First-principles data

Task: estimate the PBEsol result for trigonal La₂YLuO₆ (space group P3m1, #156).
Answer: bulk modulus 140 GPa

Q: What does PBEsol give for rhombohedral YSc₂InN₄ (space group R-3m, #166)?
A: The bulk modulus is 191 GPa.

Q: What does PBE give for cubic Li₃Ge (space group Fm-3m, #225) (constrained to the Li₃Pb lattice)?
A: The bulk modulus is 12 GPa.

Q: What does SevenNet-l3i5 (machine-learned potential) give for monoclinic HfWO₅ (space group Cc, #9)?
A: The bulk modulus is 97 GPa.

Q: What does LDA give for rhombohedral ordered AlSe₀.₅S₀.₅ (space group R3m, #160)?
A: The bulk modulus is 34 GPa.

Task: estimate the PET-OMat-S (machine-learned potential) result for ZrO2 (space group P42/nmc).
Answer: bulk modulus 169 GPa
Experiment gives ZrO2 (phase not stated) a bulk modulus of 212 GPa.

Q: What does PET-OMat-S (machine-learned potential) give for orthorhombic Fe₂CTe (space group Pmc2₁, #26)?
A: The bulk modulus is 102 GPa.

Q: What does PET-OMat-S (machine-learned potential) give for rhombohedral Al₂S₃ (aluminium sulphide) (space group R-3c, #167)?
A: The bulk modulus is 96 GPa.